Simulation summary

HSE06 gives Mo3Ta5 (P4/mmm, #123) a calculated band gap Eg of 0.00 eV.
PBEsol predicts that the (100) surface of F2RuY2 (I4/mmm, #139) (3.5 Å thick layer) has an average DOS within approximately ±0.2 eV of the Fermi level of 0.226 states/eV per atom.
r2SCAN gives a sheet of NiTa2Se6 a work function of 5.20 eV.
PBEsol predicts that a film, in (001) orientation, of BaIn2Rh (thickness of about 8 Å, with substitution of the outermost In by Mg) has an average distance from each atom to its closest neighbor of 2.779 angstrom, a thickness between the outermost atoms of 6.876 angstrom and a nearest-neighbour separation between a substitutional atom and the host film of 2.702 angstrom.